First-principles data

r2SCAN meta-GGA predicts that N occupying the oxygen site in amorphous 3:1:2 In-Ga-Zn oxide (at the oxygen site whose three bonds to indium measured 2.03, 2.05 and 2.08 Å before defect formation) (remark: a learned potential made the glass; not checked against measurements, and a related check on crystals missed; a single hole may be bound too weakly; one site in one model; in a larger cell the conduction band may take its electrons; the holes would rather be in the valence band) has a correlation energy U of 1.60 eV.

rev-vdW-DF2 gives CH$_2$NCH on CsCl-type RuSi(110) terminated by both Ru and Si a d$_{min}$(C–Si), adsorbate C to surface Si of 1.90 Å, a d$_{min}$(C–Ru), adsorbate C to surface Ru of 2.21 Å, a d$_{min}$(N–Ru), adsorbate N to surface Ru of 2.10 Å, a length of the longest C-H bond within the adsorbed species of 1.10 Å and a length of the longest C-N bond within the adsorbed species of 1.41 Å.